Simulation summary

| compound | case | theory | remark | result |
|---|---|---|---|---|
| gas-phase dissociative ionization e⁻ + RhCp(CO)(NCMe) → Rh(CO)(NCMe) + Cp⁺ + 2 e⁻ | NCMe: acetonitrile | r2SCAN-D4//ωB97X-D3(BJ) | not checked against measurements | thermochemical threshold energy at 0 K 11.27 eV |
| interstitial H in amorphous In-Ga-Zn oxide (In:Ga:Zn = 1:4:1) | 174-atom sample no. 8 | HISS | a learned potential made the glass; the activation energy is too high, to judge by measurements | long-range migration barrier from the deepest site (charge +1) 1.79 eV |
| amorphous In-Ga-Zn-O (In:Ga:Zn = 2:1:1) | In atom (neighbours O at 2.07, 2.09, 2.15, 2.25, 2.40 and 2.47 Å; nearest metal Zn at 3.03 Å; 4.48 Å from the defect) at an O vacancy (charge +1; the missing O was bonded to 3 In and 1 Zn; nearest metals In at 1.4 Å, In at 2.5 Å, In at 2.6 Å, Zn at 2.6 Å and Zn at 3.6 Å) | r2SCAN meta-GGA | a learned potential made the glass; it may ionize in a larger cell; this form is never the stable one in HSE06 | net s spin on the atom (in its PAW sphere) 0.006 electrons; net p spin on the atom (in its PAW sphere) 0.003 electrons; net d spin on the atom (in its PAW sphere) 0.001 electrons |
| e + GeHBr₃ → Br + GeHBr₂+ + 2e (dissociative ionization, gas phase) | - | ωB97M-V//ωB97X-D3(BJ) | not checked against measurements | thermochemical threshold energy at 0 K 11.13 eV |
| ZnO | vacancy–H defect pair (V_Zn–Hᵢ), energetically preferred configuration in each charge state | HSE06 hybrid DFT | not checked against measurements | lowest principal value of the elastic dipole (positive if it expands the crystal) (charge 0) 1.2 eV; middle principal value of the elastic dipole (positive if it expands the crystal) (charge 0) 2.3 eV; highest principal value of the elastic dipole (positive if it expands the crystal) (charge 0) 3.0 eV |
| Si-Ge oxidation reaction of Si(GeH₃)(OH)₂-GeH₃ (a molecular model of SiGe) with aqueous peroxyacetic acid | reactants plus 3 explicit H2O, etchant conc. 1 M, multistep oxidative route | ωB97M-V/SMD//B3LYP-D4 | this method missed its lab check; ωB97M-V's barriers for Ge and SiGe are far above those from measured etch rates | gas-phase electronic part of the Gibbs energy barrier at 25 °C 24.3 kJ/mol; continuum solvation part of the Gibbs energy barrier at 25 °C -11.8 kJ/mol; zero-point part of the Gibbs energy barrier at 25 °C 0.9 kJ/mol; thermal enthalpy part of the Gibbs energy barrier at 25 °C -4.0 kJ/mol; entropic (-TΔS) part of the Gibbs energy barrier at 25 °C 64.1 kJ/mol |
| bare α-Al2O3(0001) | ordered monolayer of the sulfonic acid C10H5F17O3S (R-SO3H → RSO3* + H*, R = 1H,1H,2H,2H-perfluorodecyl, H* on a surface anion), 3.41 molecules per nm², 2 per cell | rev-vdW-DF2 | not checked against measurements | reaction energy per molecule (from the uncoated surface and the gas, negative if favourable) -3.35 eV; reaction energy per area (from the uncoated surface and the gas, negative if favourable) -11.4 eV/nm² |
| gaseous TiCpH2 | name: (cyclopentadienyl)dihydridotitanium | ωB97M-V//ωB97X-D3(BJ) | - | change in the cation's energy on relaxing from the neutral's geometry (the cation is rearranged) -1.31 eV; change in the anion's energy on relaxing from the neutral's geometry -0.21 eV |